PBEsol predicts that polar orthorhombic (Pca21) Hf0.5Zr0.5O2 with Ge on 6.25% of the cation sites and Ce on 6.25% of the cation sites (stress-free, one quasi-random Hf14Zr14Ge2Ce2O64 cell, single domain, axis 1 the long one and 3 along the polarization as counted from fluorite) (remark: not checked against measurements) has a C11 of 298 GPa, a C22 of 362 GPa, a C33 of 366 GPa, a C23 of 132 GPa, a C13 of 104 GPa and a C12 of 120 GPa.
LDA predicts that polar orthorhombic (Pca21) HfO2 with Ca on 3.12% of the cation sites and W on 3.12% of the cation sites (cell and ions relaxed to zero stress, single Hf30CaWO64 SQS cell, single-domain state, 1 along the long axis, 3 along P measured from the fluorite phase) (remark: not checked against measurements) has a C11 of 409 GPa, a C22 of 405 GPa, a C33 of 387 GPa, a C23 of 137 GPa, a C13 of 129 GPa and a C12 of 164 GPa.
r2SCAN+rVV10 predicts that gadolinium-doped Hf0.25Zr0.75O2 in the polar Pca2_1 phase, Gd on 6.25% of cation sites with compensating V_O on 1.56% of O sites (cell and ions relaxed to zero stress, single Zr23Hf7Gd2O63 SQS cell, single-domain state, 1 along the long axis, 3 along P measured from the fluorite phase) (remark: not checked against measurements) has a C11 of 363 GPa, a C22 of 372 GPa, a C33 of 366 GPa, a C23 of 122 GPa, a C13 of 112 GPa and a C12 of 145 GPa.
r2SCAN+rVV10 gives lanthanum-doped Hf0.25Zr0.75O2 in the polar Pca2_1 phase, La on 6.25% of cation sites with compensating V_O on 1.56% of O sites (cell and ions relaxed to zero stress, single Zr23Hf7La2O63 SQS cell, single-domain state, 1 along the long axis, 3 along P measured from the fluorite phase) (remark: not checked against measurements) a C11 of 349 GPa, a C22 of 355 GPa, a C33 of 356 GPa, a C23 of 121 GPa, a C13 of 108 GPa and a C12 of 136 GPa.
LDA gives polar orthorhombic (Pca21) Hf0.5Zr0.5O2 with Mg on 6.25% of the cation sites and Ta on 12.5% of the cation sites (cell and ions relaxed to zero stress, single Hf13Zr13Ta4Mg2O64 SQS cell, single-domain state, 1 along the long axis, 3 along P measured from the fluorite phase) (remark: not checked against measurements) a C11 of 390 GPa, a C22 of 390 GPa, a C33 of 378 GPa, a C23 of 130 GPa, a C13 of 118 GPa and a C12 of 156 GPa.
r2SCAN+rVV10 predicts that lutetium-doped HfO2 in the polar Pca2_1 phase, Lu on 6.25% of cation sites with compensating V_O on 1.56% of O sites ((001) thin film under +2% epitaxial strain, equal biaxial, one Hf30Lu2O63 SQS supercell, single-domain, Cartesian 1 along the longest lattice vector of the polar cell, 3 along +P with fluorite as the zero of polarization) (remark: not checked against measurements) has a C11 of 273 GPa, a C22 of 373 GPa, a C33 of 361 GPa, a C23 of 111 GPa, a C13 of 78 GPa and a C12 of 86 GPa.
HSE06 gives polar orthorhombic (Pca21) HfO2 with Ca on 6.25% of the cation sites and Nb on 12.5% of the cation sites (cell and ions relaxed to zero stress, single Hf26Nb4Ca2O64 SQS cell, single-domain state, 1 along the long axis, 3 along P measured from the fluorite phase) (remark: not checked against measurements; linear only in small strains) a C11 of 308 GPa, a C22 of 394 GPa, a C33 of 394 GPa, a C23 of 127 GPa, a C13 of 90 GPa and a C12 of 116 GPa.
PBEsol predicts that N,H-codoped polar orthorhombic ZrO2 (Pca2_1) with N on 1.56% and H on 1.56% of the anion sites (stress-free Zr32O62NH cell, monodomain, 1 = long axis, 3 = polarization direction with fluorite as the nonpolar reference) (remark: not checked against measurements) has a C11 of 369 GPa, a C22 of 374 GPa, a C33 of 368 GPa, a C23 of 127 GPa, a C13 of 115 GPa and a C12 of 147 GPa.
HSE06 predicts that aluminum-doped wurtzite ZnO (4.17% of the cation sites) with 2.08% compensating cation vacancies (0 GPa, Zn45Al2O48 quasirandom supercell, single configuration, one polar domain) (remark: not checked against measurements) has a C11 of 204 GPa, a C12 of 113 GPa, a C13 of 97 GPa, a C33 of 208 GPa and a C44 of 42 GPa.
r2SCAN+rVV10 gives polar orthorhombic (Pca21) HfO2 with Ga on 9.38% of the cation sites and V on 9.38% of the cation sites (cell and ions relaxed to zero stress, single Hf26Ga3V3O64 SQS cell, single-domain state, 1 along the long axis, 3 along P measured from the fluorite phase) (remark: not checked against measurements) a C11 of 237 GPa, a C22 of 360 GPa, a C33 of 368 GPa, a C23 of 131 GPa, a C13 of 69 GPa and a C12 of 97 GPa.
PBEsol predicts that holmium-doped HfO2 in the polar Pca2_1 phase, Ho on 12.5% of cation sites with compensating V_O on 3.12% of O sites (cell and ions relaxed to zero stress, single Hf28Ho4O62 SQS cell, single-domain state, 1 along the long axis, 3 along P measured from the fluorite phase) (remark: not checked against measurements) has a C11 of 329 GPa, a C22 of 371 GPa, a C33 of 374 GPa, a C23 of 130 GPa, a C13 of 113 GPa and a C12 of 144 GPa.
PBEsol gives polar orthorhombic (Pca21) HfO2 with Sc on 6.25% of the cation sites and Mo on 3.12% of the cation sites (cell and ions relaxed to zero stress, single Hf29Sc2MoO64 SQS cell, single-domain state, 1 along the long axis, 3 along P measured from the fluorite phase) (remark: not checked against measurements) a C11 of 362 GPa, a C22 of 384 GPa, a C33 of 378 GPa, a C23 of 125 GPa, a C13 of 107 GPa and a C12 of 139 GPa.